DFT results

Within r2SCAN meta-GGA, TiSn2SiO8 in P3m1 is found to have a hole mass (harmonic mean over directions) of 3.095 m_e.